{"compound": "CuMgBeAlS₄", "space_group": "Pc", "system": "Ni substitutional on Cu", "method": "r²SCAN, against HSE06's band edges", "EC − ED [eV]": 2.85, "distance of the deepest charge transition level from the closer band edge [eV]": 1.23, "acceptor ionisation energy (EA − EV) [eV]": 2.80, "classical capture barrier [eV]": 1.98, "acceptor-related emission peak energy [eV]": 2.19}
{"compound": "NbTeSI₂", "space_group": "P1̄", "system": "H at an interstitial site", "method": "r²SCAN+rVV10, against HSE06's band edges", "EC − ED [eV]": 1.13, "acceptor ionisation energy (EA − EV) [eV]": 0.74, "distance of the deepest charge transition level from the closer band edge [eV]": 0.74}